| Crystal | Case | Method | Remark | Product-state bond length of the newly formed Si–O bond [angstrom] |
|---|---|---|---|---|
| hydroxylated anatase-phase TiO₂ (001), terminal OH site density 4.7 per nm² | reaction O-H* + SiH2Cl2 → O-SiH2Cl* + HCl (first ligand exchange), 1.28 nm² slab cell | r2SCAN+rVV10 | other bonds change too | 1.66 |